Computed values

We ran HSE06 on Tc on C's site in C (Fd-3m) (charge 0, spin 1/2, about D2d symmetry, nucleus: C with 4 C at 1.53 to 1.55 Å, 4.38 Å from the atom with the most spin, mean of 4 alike) and found that its ¹³C Fermi contact term a is 1.00 MHz, its axial component b of the carbon-13 hyperfine tensor (A∥ = a + 2b) is 0.23 MHz and its spin density integrated over the atom's Voronoi cell is 0.000 electrons. We ran PBEsol on HSE06 geometries on Cl on C's site next to interstitial F in 4H-SiC (P63mc) (4H polytype, charge +1, spin 1/2, on the hexagonal site of C, about C1 symmetry, nucleus: C with 4 Si at 1.86 to 1.90 Å, 4.38 Å from the atom with the most spin) and found that its ¹³C Fermi contact term a is 31.7 MHz, its axial component b of the carbon-13 hyperfine tensor (A∥ = a + 2b) is 0.82 MHz and its spin density integrated over the atom's Voronoi cell is 0.013 electrons.